[RuO₂F(OH)₂]⁻ in aqueous solution, trigonal bipyramidal, singlet; B3LYP-D4/C-PCM with no outer waters (remark: a closed shell was kept, though an open one is lower); bond length from Ru to F 2.043 Å; bond length from Ru to oxo 1.689 Å; shortest bond length from Ru to hydroxide 1.889 Å; longest bond length from Ru to hydroxide 1.943 Å
[RuF₂(OH)₂(H₂O)₂] in aqueous solution, octahedral, triplet; B3LYP-D4/C-PCM with no outer waters; bond length from Ru to F 1.916 Å; shortest bond length from Ru to hydroxide 1.911 Å; longest bond length from Ru to hydroxide 1.916 Å; bond length from Ru to water 2.141 Å